Hf2Pt2GeSn [R3m]; DFT (PBEsol); elastic stiffness coefficient c13 103.8 GPa; elastic stiffness coefficient c33 267.1 GPa; elastic stiffness coefficient c44 61.10 GPa; ν (Hill average) 0.313; v_L (polycrystal) 4.368 km s⁻¹; transverse elastic wave velocity in the polycrystal 2.279 km s⁻¹
TiIr2Al [I4/mmm]; HSE06 hybrid DFT; elastic stiffness coefficient c13 174.0 GPa; elastic stiffness coefficient c33 423.1 GPa; elastic stiffness coefficient c44 139.6 GPa; ν (Hill average) 0.268; v_L (polycrystal) 5.769 km s⁻¹; transverse elastic wave velocity in the polycrystal 3.248 km s⁻¹
Ga6SSe5 [P3m1, #156]; DFT-LDA; elastic stiffness coefficient c13 14.35 GPa; elastic stiffness coefficient c33 35.35 GPa; elastic stiffness coefficient c44 11.63 GPa; ν (Hill average) 0.247
BaCuZn2 [R-3m, #166]; DFT (PBEsol); elastic stiffness coefficient c13 19.62 GPa; elastic stiffness coefficient c33 75.39 GPa; elastic stiffness coefficient c44 5.81 GPa; direction-averaged Drude plasma frequency 5.172 eV; ω_p (basal plane) 5.803 eV; free-carrier plasma energy in the c direction 3.589 eV
EuMn2Bi2 [P-3m1]; r2SCAN meta-GGA (remark: not the ground state); elastic stiffness coefficient c13 23.80 GPa; elastic stiffness coefficient c33 64.53 GPa; elastic stiffness coefficient c44 22.42 GPa; maximum local spin moment 7.041 Bohr magnetons; ν (Hill average) 0.265; v_L (polycrystal) 2.991 km s⁻¹
CeIN [P4/nmm, #129]; HSE06+D3(BJ); elastic stiffness coefficient c13 21.97 GPa; elastic stiffness coefficient c33 39.46 GPa; elastic stiffness coefficient c44 22.19 GPa; ν (Hill average) 0.204
FScSe [P6_3/mmc, #194]; AM05; elastic stiffness coefficient c13 54.35 GPa; elastic stiffness coefficient c33 166.8 GPa; elastic stiffness coefficient c44 65.39 GPa; ν (Hill average) 0.279; v_L (polycrystal) 5.903 km s⁻¹; transverse elastic wave velocity in the polycrystal 3.271 km s⁻¹
GeS6Sc2Si [R3, #146]; HSE06+D3(BJ); elastic stiffness coefficient c13 13.91 GPa; elastic stiffness coefficient c33 47.59 GPa; elastic stiffness coefficient c44 13.61 GPa; ν (Hill average) 0.237
Ti2V3CN4 [P-6m2]; DFT (PBEsol); elastic stiffness coefficient c13 113.3 GPa; elastic stiffness coefficient c33 837.9 GPa; elastic stiffness coefficient c44 105.3 GPa; maximum local spin moment 0.247 Bohr magnetons; ν (Hill average) 0.272; v_L (polycrystal) 9.466 km s⁻¹
Al4As4GaP [R3m, #160]; r2SCAN meta-GGA; elastic stiffness coefficient c13 37.68 GPa; elastic stiffness coefficient c33 159.0 GPa; elastic stiffness coefficient c44 41.27 GPa; ν (Hill average) 0.250; Vickers hardness H_V from an empirical formula 7.079 GPa; v_L (polycrystal) 6.104 km s⁻¹
MgRu2W [P4/mmm, #123]; DFT (PBEsol); elastic stiffness coefficient c13 117.3 GPa; elastic stiffness coefficient c33 260.7 GPa; elastic stiffness coefficient c44 109.1 GPa; direction-averaged Drude plasma frequency 4.096 eV; ω_p (basal plane) 4.717 eV; free-carrier plasma energy in the c direction 2.414 eV
Al3In2P5 [I-4m2, #119]; DFT-LDA; elastic stiffness coefficient c13 62.60 GPa; elastic stiffness coefficient c33 116.7 GPa; elastic stiffness coefficient c44 54.10 GPa; ν (Hill average) 0.280; Vickers hardness H_V from an empirical formula 6.338 GPa; v_L (polycrystal) 6.231 km s⁻¹
LaPPt [P-6m2, #187]; DFT (PBEsol); elastic stiffness coefficient c13 78.41 GPa; elastic stiffness coefficient c33 152.1 GPa; elastic stiffness coefficient c44 50.83 GPa; ν (Hill average) 0.330; v_L (polycrystal) 4.396 km s⁻¹; transverse elastic wave velocity in the polycrystal 2.214 km s⁻¹
CuHfMoZr [P4mm, #99]; DFT (PBEsol); elastic stiffness coefficient c13 100.6 GPa; elastic stiffness coefficient c33 189.8 GPa; elastic stiffness coefficient c44 49.75 GPa; direction-averaged Drude plasma frequency 4.894 eV; ω_p (basal plane) 4.974 eV; free-carrier plasma energy in the c direction 4.728 eV
CaH6Mg2 [P4/mmm, #123]; DFT (PBEsol); elastic stiffness coefficient c13 30.75 GPa; elastic stiffness coefficient c33 95.42 GPa; elastic stiffness coefficient c44 15.04 GPa; ν (Hill average) 0.272; v_L (polycrystal) 7.168 km s⁻¹; transverse elastic wave velocity in the polycrystal 4.013 km s⁻¹
CdMg2Te4Zn [P-4m2, #115]; DFT (PBEsol); elastic stiffness coefficient c13 34.58 GPa; elastic stiffness coefficient c33 53.47 GPa; elastic stiffness coefficient c44 18.88 GPa; ν (Hill average) 0.342; v_L (polycrystal) 3.550 km s⁻¹; transverse elastic wave velocity in the polycrystal 1.738 km s⁻¹
AlGa2InSb4 [I-4, #82]; r2SCAN meta-GGA; elastic stiffness coefficient c13 37.15 GPa; elastic stiffness coefficient c33 79.12 GPa; elastic stiffness coefficient c44 38.62 GPa; ν (Hill average) 0.252; Vickers hardness H_V from an empirical formula 4.616 GPa; v_L (polycrystal) 4.202 km s⁻¹
Ag3SF [R3]; DFT (PBEsol); elastic stiffness coefficient c13 46.81 GPa; elastic stiffness coefficient c33 67.67 GPa; elastic stiffness coefficient c44 16.04 GPa; ν (Hill average) 0.393; v_L (polycrystal) 3.365 km s⁻¹; transverse elastic wave velocity in the polycrystal 1.415 km s⁻¹
Ga2HfPd [P4/mmm, #123]; DFT (PBEsol); elastic stiffness coefficient c13 104.4 GPa; elastic stiffness coefficient c33 198.6 GPa; elastic stiffness coefficient c44 75.34 GPa; direction-averaged Drude plasma frequency 5.759 eV; ω_p (basal plane) 6.008 eV; free-carrier plasma energy in the c direction 5.224 eV
RbZnP [P63/mmc]; DFT (PBEsol); elastic stiffness coefficient c13 10.74 GPa; elastic stiffness coefficient c33 57.65 GPa; elastic stiffness coefficient c44 17.36 GPa; ν (Hill average) 0.219; v_L (polycrystal) 4.421 km s⁻¹; transverse elastic wave velocity in the polycrystal 2.650 km s⁻¹
Ba3Se2Te [P-3m1, #164]; SOGGA; elastic stiffness coefficient c13 28.90 GPa; elastic stiffness coefficient c33 55.57 GPa; elastic stiffness coefficient c44 30.73 GPa; ν (Hill average) 0.266; v_L (polycrystal) 3.541 km s⁻¹; transverse elastic wave velocity in the polycrystal 1.999 km s⁻¹
Al4As3In2P3 [P3m1, #156]; DFT (PBEsol); elastic stiffness coefficient c13 37.73 GPa; elastic stiffness coefficient c33 147.4 GPa; elastic stiffness coefficient c44 29.41 GPa; ν (Hill average) 0.285; Vickers hardness H_V from an empirical formula 5.484 GPa; v_L (polycrystal) 5.564 km s⁻¹
AgAuSr2 [P4/mmm, #123]; HSE06 hybrid DFT; elastic stiffness coefficient c13 19.60 GPa; elastic stiffness coefficient c33 46.92 GPa; elastic stiffness coefficient c44 15.17 GPa; ν (Hill average) 0.278; v_L (polycrystal) 2.769 km s⁻¹; transverse elastic wave velocity in the polycrystal 1.534 km s⁻¹
BiClSr2 [R-3m, #166]; DFT (PBEsol); elastic stiffness coefficient c13 17.70 GPa; elastic stiffness coefficient c33 22.21 GPa; elastic stiffness coefficient c44 17.43 GPa; ν (Hill average) 0.279; v_L (polycrystal) 2.776 km s⁻¹; transverse elastic wave velocity in the polycrystal 1.538 km s⁻¹